When negative charge carriers (e⁻) in Ba3SnTeS4 [Cmcm] is calculated with HSE06 with spin–orbit coupling, the peak relaxation-time-normalized power factor at room temperature is 5.0 ×10¹⁰ W/(m K² s), the peak relaxation-time-normalized power factor at 600 K is 12 ×10¹⁰ W/(m K² s) and the peak relaxation-time-normalized power factor at 900 K is 21 ×10¹⁰ W/(m K² s).